DFT results

Q: What does r²SCAN+rVV10 give for the RuAl(110)/w-AlN(0001)/RuAl(110) heterostructure under short-circuit boundary conditions (8 cation planes thick, CsCl-type RuAl strained to fit the film, abrupt single-domain model, polarized from bottom to top, with one N vacancy in the outermost layer at the bottom interface, one per 83 Å², neutral cell, planes counted from the interface that the polarization points away from) (remark: not checked against measurements; the electrode is strained by up to 6.2%; an electrode reconstructed)?
A: The layer-resolved density of states at E_F for cation layer 7 is 0.0061 per eV per cation and the layer-resolved density of states at E_F for cation layer 8 is 0.016 per eV per cation.

Task: estimate the r²SCAN+rVV10 result for a shorted MIM structure with iridium-terminated IrAl(001) plates and a (001)-oriented P4mm PbZr0.5Ti0.5O3 insulator (16 cation planes thick, ending in (Zr,Ti)O2 below and PbO above, ordered alloy, CsCl-type IrAl strained to fit the film, abrupt single-domain model, polarized away from the top interface, planes counted from the interface that the polarization points away from) (remark: not checked against measurements; the electrode is strained by up to 5.7%).
Answer: layer-resolved density of states at E_F for cation layer 7 6e-05 per eV per cation, layer-resolved density of states at E_F for cation layer 8 3.8e-06 per eV per cation, layer-resolved density of states at E_F for cation layer 9 1.9e-05 per eV per cation, layer-resolved density of states at E_F for cation layer 10 2.9e-05 per eV per cation, layer-resolved density of states at E_F for cation layer 11 0.00015 per eV per cation and layer-resolved density of states at E_F for cation layer 12 0.00074 per eV per cation

Task: estimate the r²SCAN+rVV10 result for a zero-bias MIM junction of FE ZrO2(001) (Pca2_1) with Mo(110) on both sides (8 cation planes thick, bcc Mo strained to fit the film, abrupt single-domain model, polarization counted from cubic fluorite, with 1/2 O added for each outermost cation at its top interface, polarized toward the top interface, planes counted from the interface that the polarization points away from) (remark: not checked against measurements).
Answer: layer-resolved density of states at E_F for cation layer 7 0.0057 per eV per cation and layer-resolved density of states at E_F for cation layer 8 0.10 per eV per cation

Q: What does r²SCAN+rVV10 give for a shorted capacitor of wurtzite AlN (0001) between Ni-ended NiSi2(001) electrodes (8 cation planes thick, fluorite-type NiSi2 strained to fit the film, abrupt single-domain model, polarized from bottom to top, with one N vacancy in the outermost layer at the top interface, one per 75 Å², neutral cell, planes counted from the interface that the polarization points away from) (remark: not checked against measurements; an electrode reconstructed)?
A: The layer-resolved density of states at E_F for cation layer 7 is 0.0041 per eV per cation and the layer-resolved density of states at E_F for cation layer 8 is 0.018 per eV per cation.

Q: What does r²SCAN+rVV10 give for a shorted capacitor of polar (Pca21) ZrO2 (001) between CoAl(110) electrodes (8 cation planes thick, CsCl-type CoAl strained to fit the film, abrupt single-domain model, polarization counted from cubic fluorite, polarized from bottom to top, with one O moved from the film's outermost layer into the electrode at the top interface, one per 80 Å², neutral cell, planes counted from the interface that the polarization points away from) (remark: not checked against measurements; the electrode is strained by up to 6.5%)?
A: The layer-resolved density of states at E_F for cation layer 7 is 0.0050 per eV per cation and the layer-resolved density of states at E_F for cation layer 8 is 0.070 per eV per cation.

Task: estimate the r²SCAN+rVV10 result for a short-circuited TiN(111)/Hf0.5Zr0.5O2(001)/TiN(111) capacitor with a polar Pca2_1 film and Ti-terminated electrodes (8 cation planes thick, ordered alloy, rock-salt TiN strained to fit the film, abrupt single-domain model, polarization counted from cubic fluorite, polarized from bottom to top, with one O vacancy in the outermost layer at the top interface, one per 79 Å², neutral cell, planes counted from the interface that the polarization points away from) (remark: not checked against measurements; the film became distorted at an interface).
Answer: layer-resolved density of states at E_F for cation layer 7 0.12 per eV per cation

Task: estimate the r²SCAN+rVV10 result for a short-circuited IrO2(100)/Hf0.5Zr0.5O2(001)/IrO2(100) capacitor with a polar Pca2_1 film and O-terminated electrodes (8 cation planes thick, ordered alloy, rutile IrO2 strained to fit the film, abrupt single-domain model, polarization counted from cubic fluorite, with 1 O added for each outermost cation at its top interface, polarized away from the top interface, planes counted from the interface that the polarization points away from) (remark: not checked against measurements; the film became distorted at an interface).
Answer: layer-resolved density of states at E_F for cation layer 7 0.0027 per eV per cation and layer-resolved density of states at E_F for cation layer 8 0.046 per eV per cation

Task: estimate the r²SCAN+rVV10 result for a shorted capacitor of wurtzite Al0.86B0.14N (0001) between Ti(0001) electrodes (8 cation planes thick, ordered alloy with zigzag chains of the rarer cation, hcp Ti strained to fit the film, single domain, planes counted from the interface that the polarization points away from) (remark: not checked against measurements; an electrode reconstructed; an interface reacted).
Answer: layer-resolved density of states at E_F for cation layer 7 0.0074 per eV per cation and layer-resolved density of states at E_F for cation layer 8 0.037 per eV per cation